First-principles data

Calculations on a Zn atom (bonded to 4 O; 3.81 Å from the defect) at an O vacancy (charge +2; the missing O was bonded to 3 In; nearest metals In at 2.3 Å, In at 2.5 Å, In at 3.0 Å, In at 3.6 Å and In at 3.7 Å) in amorphous InZnO_x (In/Zn = 5/1) with r²SCAN (remark: not checked against measurements; a learned potential made the glass; includes a lasting rearrangement of the glass; without the cell's charged background, about 0.2 eV higher per unit of positive charge; with the core hole its sign may differ) yield an initial-state Zn 1s core-level binding energy shift relative to the Zn average in the defect-free film of -0.40 eV and a Zn 1s binding energy shift in the initial-state approximation, relative to the same atom without the defect of -0.12 eV. With r2SCAN+rVV10, we obtain for a gain peak (mostly the symmetric Si-H stretch of SiH3 bonded to Ge) in the infrared difference spectrum (after less before, reacting groups only, field normal to the surface, 20 cm-1 line width) of the step SiH3CH3(g) → SiH3* + CH3* (at the two atoms of one dimer (bare Si and bare Ge)) on H/Si(001)-(2×1) (fully covered apart from the reacting sites) (slab model with a cell area of 2.4 nm²) (remark: the product may have lower forms) a harmonic frequency of 2198 cm^-1. Calculations on CH3CHCHC(CH3)O* → CH3CCHC(CH3)O* + H* on Al/Cu-terminated θ-CuAl2(101) with r2SCAN+rVV10//rev-vdW-DF2 (remark: not checked against measurements; the surface itself rearranges) yield a reaction energy with each species adsorbed separately of 0.31 eV. With DD-PBE0 on HSE06 geometries, we obtain for the Cu–Li complex (Cu_{Zn}–Li_{i}) in wurtzite ZnO (charge +1, spin 1/2, about C1 symmetry, nucleus: Cu with 4 O at 1.87 to 2.29 Å and 1 Li at 2.41 Å, part of the defect and with the most spin) (remark: not checked against measurements) a ⁶³Cu quadrupole coupling constant C_Q of 95.1 MHz. Calculations on an In atom (bonded to 5 O; 3.33 Å from the defect) at interstitial H (charge +1; as a hydroxyl; nearest metals In at 2.7 Å, In at 2.8 Å, In at 3.0 Å, Ga at 3.2 Å and Ga at 3.3 Å) in low-density a-InGaZnO4 (ρ = 5.53 g/cm³) with r²SCAN (remark: not checked against measurements; a learned potential made the glass; includes a lasting rearrangement of the glass; without the cell's charged background, about 0.2 eV higher per unit of positive charge; with the core hole its sign may differ) yield an initial-state In 1s core-level binding energy shift relative to the In average in the defect-free film of -0.05 eV and an In 1s binding energy shift in the initial-state approximation, relative to the same atom without the defect of -0.01 eV. With HSE06//r2SCAN+rVV10, we obtain for the reaction 1/2 H2(g) → H(surface) on Ge(110), with one H on each top Ge atom, after adsorbing 4.4 H per nm² (1.36 nm² cell) (remark: r2SCAN+rVV10 missed its lab check on metals; a rebuilt layer, which a real surface needn't reach) an integral reaction energy at this coverage, averaged from zero coverage of 0.18 eV. With ωB97X-D3(BJ), we obtain for the gas-phase ligand-exchange TS for WOF4 + SiH2I2 → WOF3I + SiH2FI (on the S = 0 spin surface) a breaking W–F bond length of 2.22 Å, a MBO(W–F) for the breaking bond of 0.27, a breaking Si–I bond length of 2.72 Å, a MBO(Si–I) for the breaking bond of 0.62, a forming W–I bond length of 2.73 Å and a forming-bond W-I Mayer BO of 0.74. Calculations on AlHCl2 adsorbed on the (10-11) facet of Ni2Al3 with Al as the terminating layer with r2SCAN+rVV10//rev-vdW-DF2 (remark: the same calculation in rev-vdW-DF2 missed its lab check on binding energies) yield a ΔG_ads (harmonic approximation, 200 °C, 10 Pa) of -1.22 eV, a ΔG_ads (harmonic approximation, 300 °C, 10 Pa) of -0.96 eV and a ΔG_ads (harmonic approximation, 400 °C, 10 Pa) of -0.71 eV. Calculations on CO2 adsorbed on GaN(0001), with OH on three in four of the top Ga atoms and H2O on the rest (coverage 0.95 per nm², intact) with ωB97M-V//r2SCAN+rVV10 (remark: not checked against measurements; the slab has an unscreened polarization field; the surface is metastable, as it has a lower form; at best metastable, as a reacted form is lower in r2SCAN+rVV10) yield an adsorption energy E_ads (negative = exothermic) of -0.30 eV. Calculations on a loss peak (mostly the antisymmetric N-H stretch of NH2 bonded to two Hf) in the infrared difference spectrum (after less before, reacting groups only, field normal to the surface, 20 cm-1 line width) of the step N-H* + MoO2Cl2 → N-MoO2Cl* + HCl on aminated monoclinic HfO2(001) with 3.8 bridging NH2 and 3.8 bridging OH per nm² (slab model with a cell area of 1.1 nm²) with r2SCAN+rVV10 (remark: not checked against measurements; the product may have lower forms) yield a magnitude of the negative IR difference peak per cell, as the intensity of one line of equal height of 2.5 km/mol. Calculations on the Σ5 (310)[001] symmetric tilt CSL boundary in L1₂ Al3Sc with Sc substituted by Ta (A = 1.06 nm² per solute) with GGA-PBEsol (remark: not checked against measurements) yield an energy change on moving the solute from a substitutional site in bulk Al3Sc to the most stable segregation site of -0.46 eV. Calculations on an O atom (bonded to 2 Ga and 1 Zn; 2.60 Å from the defect) at interstitial H (charge -1; as a hydroxyl; nearest metals Ga at 2.4 Å, Ga at 2.6 Å, Ga at 2.9 Å, Zn at 3.0 Å and Ga at 3.1 Å) in amorphous Ga-Zn oxide (Ga:Zn = 2:1) with r²SCAN (remark: not checked against measurements; a learned potential made the glass; metals trap two of the electrons; without the cell's charged background, about 0.2 eV higher per unit of positive charge; with the core hole its sign may differ) yield an initial-state O 1s core-level binding energy shift relative to the O average in the defect-free film of -0.17 eV and an O 1s binding energy shift in the initial-state approximation, relative to the same atom without the defect of -0.52 eV.